Computed values

| Crystal | Case | Theory | Remark | Result |
|---|---|---|---|---|
| the gas-phase reaction HN(CH3)2 + Si(NH2)4 → NH3 + Si(NH2)3(N(CH3)2) | second reactant: a molecular model of an amino group; surface modeled: silicon nitride | ωB97X-D3(BJ) | - | H-N distance (reacting bond in the first reactant) 1.01 Å; H-N Mayer bond order (reacting bond in the first reactant) 0.98; Si-N distance (reacting bond in the second reactant) 1.72 Å; Si-N Mayer bond order (reacting bond in the second reactant) 1.18; Hirshfeld charge on the Si in the second reactant 0.46 e |
| the reactant complex of the gas-phase protolysis Cu(Me-amd) + HCOOH → Cu(HCOO) + HMe-amd | singlet; HMe-amd: N,N'-dimethylacetamidine, Me-amd: N,N'-dimethylacetamidinate | ωB97X-D3(BJ) | - | H-N distance (bond that the reaction forms) 3.66 Å; H-N Mayer bond order (bond that the reaction forms) 0.00 |
| gas-phase reaction Hf(CH3O)3Cp + cyclo[NHSiH2NHSiH2] → Hf(cyclo[NSiH2NHSiH2])(CH3O)3 + CpH | second reactant: a molecular model of a silazane ring of two Si; surface modeled: silicon nitride | ωB97X-D3(BJ) | a structure keeps a stray imaginary mode | H-N distance (reacting bond in the second reactant) 1.00 Å; H-N Mayer bond order (reacting bond in the second reactant) 0.96 |
| gas-phase reaction HN(CH3)2 + Si(OH)3(Si(OH)3) → SiH(OH)3 + Si(OH)3(N(CH3)2) | second reactant: a molecular model of an oxygen vacancy, which is an Si-Si bond; surface modeled: silica | ωB97X-D3(BJ) | - | H-N distance (reacting bond in the first reactant) 1.01 Å; H-N Mayer bond order (reacting bond in the first reactant) 0.98; Si-Si distance (reacting bond in the second reactant) 2.32 Å; Si-Si Mayer bond order (reacting bond in the second reactant) 0.88; Hirshfeld charge on the Si at the reaction site in the second reactant 0.42 e |
| reactant complex of the gas-phase reaction HN(CH3)2 + Si(OH)3(Si(OH)3) → SiH(OH)3 + Si(OH)3(N(CH3)2) | singlet; second reactant: a molecular model of an oxygen vacancy, which is an Si-Si bond; surface modeled: silica | ωB97X-D3(BJ) | - | H-N distance (bond that the reaction breaks) 1.02 Å; H-N Mayer bond order (bond that the reaction breaks) 0.95; Si-Si distance (bond that the reaction breaks) 2.33 Å; Si-Si Mayer bond order (bond that the reaction breaks) 0.88; H-Si distance (bond that the reaction forms) 3.34 Å; H-Si Mayer bond order (bond that the reaction forms) 0.00 |
| activated complex in the gas-phase reaction between NH3 and SiH(NH2)3 yielding H2 and Si(NH2)4 | singlet path; second reactant: a molecular model of a hydride on nitride; surface modeled: silicon nitride | ωB97X-D3(BJ) | - | H-N distance (breaking bond) 1.20 Å; H-N Mayer bond order (breaking bond) 0.50; Si-H distance (breaking bond) 1.96 Å; Si-H Mayer bond order (breaking bond) 0.46; H-H distance (forming bond) 1.17 Å; H-H Mayer bond order (forming bond) 0.44 |
| intermediate of the gas-phase silylation Ir(Me-amd)(CO)2 + SiH4 → Ir(SiH3)(CO)2 + HMe-amd | singlet, whose only reacting bonds are the old Ir-N and the new Ir-Si; HMe-amd: N,N'-dimethylacetamidine, Me-amd: N,N'-dimethylacetamidinate | ωB97X-D3(BJ) | - | H-N distance (bond that the reaction forms) 2.86 Å; H-N Mayer bond order (bond that the reaction forms) 0.00 |
| the transition state of the gas-phase reaction C6H5NH2 + SiCl(OSiH3)3 → HCl + Si(OSiH3)3(NHC6H5) | singlet path, step 1 of 2; second reactant: a molecular model of a chloride; surface modeled: silica | ωB97X-D3(BJ) | - | H-N distance (bond that the reaction breaks) 1.02 Å; H-N Mayer bond order (bond that the reaction breaks) 0.92; Si-Cl distance (bond that the reaction breaks) 2.28 Å; Si-Cl Mayer bond order (bond that the reaction breaks) 0.76; H-Cl distance (bond that the reaction forms) 2.43 Å; H-Cl Mayer bond order (bond that the reaction forms) 0.03 |
| the reactant complex of the gas-phase reaction Hf(CH3CH2NCH3)4 + SiH3OH → Hf(CH3CH2NCH3)3(OSiH3) + CH3CH2NHCH3 | singlet; second reactant: a molecular model of a lone silanol, in its smallest model; surface modeled: silica | ωB97X-D3(BJ) | - | H-N distance (bond that the reaction forms) 3.02 Å; H-N Mayer bond order (bond that the reaction forms) 0.00 |
| transition state of the gas-phase protolysis Si(CH3)3(N(CH3)2) + HCOOH → Si(CH3)3(OCHO) + HN(CH3)2 | singlet PES | ωB97X-D3(BJ) | - | H-N distance (forming bond) 1.03 Å; H-N Mayer bond order (forming bond) 0.89 |
| reactant complex of the gas-phase reaction Hf(N(CH3)2)3Cp + cyclo[NHSiH2NHSiH2] → Hf(cyclo[NSiH2NHSiH2])(N(CH3)2)2Cp + HN(CH3)2 | singlet; second reactant: a molecular model of a silazane ring of two Si; surface modeled: silicon nitride | ωB97X-D3(BJ) | - | H-N distance (bond that the reaction forms) 2.60 Å; H-N Mayer bond order (bond that the reaction forms) 0.00 |
| the transition state of the gas-phase reaction CoCp(CO) + cyclo[NHSiH2NHSiH2] → CoH(cyclo[NSiH2NHSiH2])Cp(CO) | triplet path; second reactant: a molecular model of a silazane ring of two Si; surface modeled: silicon nitride | ωB97X-D3(BJ) | - | H-N distance (breaking bond) 1.72 Å; H-N Mayer bond order (breaking bond) 0.15; Co-H distance (forming bond) 1.46 Å; Co-H Mayer bond order (forming bond) 0.71; Co-N distance (forming bond) 1.88 Å; Co-N Mayer bond order (forming bond) 0.80 |
| product complex of the gas-phase silylation Hf(N(CH3)2)4 + SiH4 → Hf(N(CH3)2)3(SiH3) + HN(CH3)2 | multiplicity = 1 | ωB97X-D3(BJ) | - | H-N distance (bond that the reaction forms) 1.02 Å; H-N Mayer bond order (bond that the reaction forms) 0.94 |
| vapor-phase NH3 addition to WO2Cl2 producing WO(NH2)(OH)Cl2 | - | ωB97X-D3(BJ) | - | H-N distance (broken bond, in the product) 3.56 Å; H-N Mayer bond order (broken bond, in the product) 0.00; W-N distance (new bond in the product) 1.92 Å; W-N Mayer bond order (new bond in the product) 1.32; H-O distance (new bond in the product) 0.97 Å; H-O Mayer bond order (new bond in the product) 0.94 |
| transition state of the gas-phase reaction RuO4 + Si(NH2)(OSiH3)3 → RuO3(NHSi(OSiH3)3)(OH) | singlet path; second reactant: a molecular model of an amino group on oxide; surface modeled: silicon oxynitride | ωB97X-D3(BJ) | spin-contaminated | H-N distance (breaking bond) 1.35 Å; H-N Mayer bond order (breaking bond) 0.34; Ru-N distance (forming bond) 2.21 Å; Ru-N Mayer bond order (forming bond) 0.61; H-O distance (forming bond) 1.16 Å; H-O Mayer bond order (forming bond) 0.58 |
| activated complex in the gas-phase reaction between C6H5NH2 and Si(CH3)(OSiH3)3 yielding CH4 and Si(OSiH3)3(NHC6H5) | singlet path; second reactant: a molecular model of a methyl; surface modeled: a low-k organosilicate | ωB97X-D3(BJ) | - | H-N distance (breaking bond) 1.23 Å; H-N Mayer bond order (breaking bond) 0.44; Si-C distance (breaking bond) 2.26 Å; Si-C Mayer bond order (breaking bond) 0.66; H-C distance (forming bond) 1.47 Å; H-C Mayer bond order (forming bond) 0.41 |